compound	symmetry	system	functional	compression modulus [GPa]	measured
tetragonal Fe2Sn3Si	I4mm, no. 107	-	PBEsol	108	-
Ti2Pd2Cu2InAl	P-4m2	-	PBEsol	155	-
NiAgIn	Imma	-	PBEsol	103	-
rhombohedral Mo2Ti3Mn	R-3m, no. 166	-	HSEsol	189	-
NbMo5	Cmmm	-	HSE06	270	-
triclinic Cu2GaBTe3Se	P1, no. 1	-	PET-MAD-S 1.6 (machine-learned potential)	62	-
CsTlSe	C2/m	-	PET-OMat-S (machine-learned potential)	12	-
TiTaWMo	Cmm2	-	PET-OMat-S (machine-learned potential)	200	-
trigonal Be5MgS4Te2	P3m1, no. 156	-	MACE-MPA-0 (machine-learned potential)	67	-
trigonal CdHg3Zn4Te8	P3m1, no. 156	-	Stillinger-Weber (force field)	48	-
rhombohedral CsYTe2	R3m, no. 160	-	PET-OMat-S+D3(BJ) (machine-learned potential)	29	-
orthorhombic Y2Rh4Al3Ga	Amm2, no. 38	-	PBEsol	127	-
hexagonal La3RhAl3Sn2	P-62m, no. 189	-	PET-OMat-S (machine-learned potential)	67	-
Ta3Zr2CN4	P3m1	-	PBEsol	293	-
MnSiAl	P42/mmc	-	PBEsol	146	-
rhombohedral BaInPdCd	R3m, no. 160	-	MACE-MPA-0 (machine-learned potential)	33	-
In2B2AsSb3	Pmm2	-	PET-OMAD-S (machine-learned potential)	66	-
tetragonal Na2BaSrSb2	P-4m2, no. 115	-	HISS	25	-
orthorhombic SiO2	C2221, no. 20	at 4 GPa	PBEsol	37	SiO2 (amorphous, silica glass) at ambient pressure: bulk modulus 37 GPa
orthorhombic Ga3B2As4Sb	Imm2, no. 44	-	PET-OMat-S (machine-learned potential)	75	-
TiNiAs	P63/mmc	-	HSE06	162	-
rhombohedral Li2ReCl6	R-3, no. 148	-	HSE06+D3(BJ)	20	-
monoclinic Mg2Pb2Se3Te	Cm, no. 8	-	PET-OMAD-S (machine-learned potential)	46	-
NbNi2Si2	I4/mmm	-	PBEsol	209	-